Simulation summary

Q: What does DFT-HSE06 give for half-Heusler HfCoBi [F-43m]?
A: The computed band gap is 1.22 eV.

Q: What does DFT-HSE06 give for Rh₈GeSb₂ [Immm]?
A: The computed band gap is 0.00 eV.

Task: estimate the DFT-HSE06 result for Rb₂KTiCl₆ [Immm].
Answer: computed band gap 2.62 eV

Q: What does DFT-r2SCAN give for Ca₃Pd₂Au₄ [C2/m]?
A: The computed band gap is 0.00 eV.

Task: estimate the DFT-HSE06 result for PdPtSn [P21/m].
Answer: computed band gap 0.00 eV

Q: What does DFT-HSE06 give for Li₂CeSnCl₈ [P1̄]?
A: The computed band gap is 1.31 eV.

Q: What does r2SCAN+rVV10 give for Rb₂Na₂CdP₂ [R3̄m]?
A: The computed band gap is 1.06 eV.

Q: What does DFT-HSE06 give for K₃UO₂F₅ [I4₁/a]?
A: The computed band gap is 5.18 eV.

Task: estimate the DFT-HSE06 result for NaPu(HF₂)₂F₂ [P2₁/c].
Answer: computed band gap 3.83 eV

Task: estimate the DFT-HSE06 result for Au6GeBi2 [P-3m1].
Answer: computed band gap 0.00 eV

Task: estimate the DFT-HSE06 result for Zn₂MnTe₃ [P3m1].
Answer: computed band gap 2.34 eV

Q: What does DFT-HSE06 give for Cs3CrS4 [Cm]?
A: The computed band gap is 1.19 eV.

Task: estimate the DFT-HSE06 result for RbAgYF₅ [C2/c].
Answer: computed band gap 4.85 eV

Q: What does DFT-r2SCAN give for Ta₂PtAl₃ [P6₃/mmc]?
A: The computed band gap is 0.00 eV.

Task: estimate the DFT-HSE06 result for CuMgAuO₄ [Imma].
Answer: computed band gap 1.47 eV

Q: What does DFT-HSE06 give for K₄NaU₃O₁₂ [Im3̄m]?
A: The computed band gap is 0.00 eV.

Q: What does GW (G0W0 from r2SCAN) give for La₃BiO₇ [Cmcm]?
A: The computed band gap is 3.07 eV.

Q: What does DFT-HSE06 give for Na₂CdNiCl₆ [R3]?
A: The computed band gap is 4.24 eV.

Q: What does DFT-r2SCAN give for La₂Pt₂Zn₃ [C2/m]?
A: The computed band gap is 0.00 eV.

Task: estimate the DFT-HSE06 result for Cs₂LiAlCl₆ [P3̄m1].
Answer: computed band gap 6.24 eV

Q: What does DFT-HSE06 give for K2PaIrO6 [Fm-3m]?
A: The computed band gap is 0.87 eV.

Task: estimate the DFT-HSE06 result for CaScCr₂O₈ [I4̄m2].
Answer: computed band gap 1.41 eV

Task: estimate the r2SCAN+rVV10 result for Ag₃SbI₂Cl₆ [C2/m].
Answer: computed band gap 0.53 eV

Q: What does DFT-HSE06 give for Ba₂AcPaAs₄ [P2/m]?
A: The computed band gap is 0.50 eV.

Task: estimate the DFT-HSE06 result for Ag(BF₄)F [P4/n].
Answer: computed band gap 2.84 eV

Q: What does DFT-r2SCAN give for Mg₆HfS₈ [Fm3̄m]?
A: The computed band gap is 2.78 eV.

Task: estimate the DFT-r2SCAN result for Mg₂CuAuAs₂ [Pm].
Answer: computed band gap 0.00 eV

Q: What does DFT-HSE06 give for BiSbS₃ [Pnma]?
A: The computed band gap is 1.86 eV.

Q: What does DFT-HSE06 give for CsLiPu₂F₈ [P2/m]?
A: The computed band gap is 3.59 eV.

Task: estimate the DFT-r2SCAN result for Ca₂Zn₃Ga₄Al [P4̄m2].
Answer: computed band gap 0.00 eV

Task: estimate the DFT-HSE06 result for Ni₂InSnO₆ [R3].
Answer: computed band gap 0.00 eV

Task: estimate the DFT-HSE06 result for Pr₅Ta₂O₁₂ [C2/m] (remark: 4f levels left out).
Answer: computed band gap 1.66 eV